| crystal | system | method | result |
|---|---|---|---|
| gas-phase ligand exchange Ir(Me-amd)(CO)2 + SiH3N(CH3)2 → Ir(N(CH3)2)(CO)2 + SiH3N(C(CH3)(NCH3))(CH3) | Me-amd: N,N'-dimethylacetamidinate | ωB97X-D3(BJ) | interatomic distance R(Ir-N) of the newly created bond in the first product 1.91 angstrom; Ir–N Mayer bond order in the first product (new bond) 1.10; Hirshfeld charge of Ir in the first product 0.06 e; length of the newly formed Si–N bond in the second product 1.76 angstrom; Mayer bond order of the new Si-N bond in the second product 1.14; q(Si) (Hirshfeld, second product) 0.32 e |
| gas-phase ligand exchange Ir(Me-amd)(CO)2 + AlH3 → IrH(CO)2 + AlH2(Me-amd) | Me-amd: N,N'-dimethylacetamidinate | ωB97X-D3(BJ) | bond length r(Ir–N) (reactant 1, reacting bond) 2.08 angstrom; MBO(Ir–N) for the reacting bond in the first reactant 1.02; Ir Hirshfeld charge (first reactant) 0.06 e; d(Al–H) of the reacting bond in the second reactant 1.59 angstrom; Al–H Mayer bond order in the second reactant (reacting bond) 0.95; Hirshfeld (stockholder) charge of aluminum in the second reactant 0.49 e |